Simulation summary

| Compound | Symmetry | Method | Remark | Alloy formation enthalpy from the C2/m parent compounds Li₅InO₄ and Na₅InO₄ [meV/atom] |
|---|---|---|---|---|
| Na3Li2InO4 | C2 | DFT-PBEsol | doubtful: the cell and its end members may not have kept one structure | 56.99 |